Computed values

| Crystal | Space group | Functional | Remark | Density of states within about 0.2 eV of the Fermi level [states/eV per atom] | Mean Fermi velocity [10⁵ m/s] |
|---|---|---|---|---|---|
| tetragonal AuSb₃ (gold antimonide) | P4/mmm | rSCAN | doubtful | 0.439 | 10.68 |